Computed values

formula  symmetry  case  method  remark  (+/0) CTL above the VBM [eV]  pressure coefficient of the (+1/0) transition level relative to the valence band maximum [meV/GPa]  pressure derivative of the (+1/0) level depth below the conduction-band minimum [meV/GPa]
4H-SiC  P63mc  Sc on Si's site next to Si on C's site, in its lowest form at each charge  DD-r²SCAN  its two charges lie on unlike sites or axes; not checked against measurements  0.92  33  -30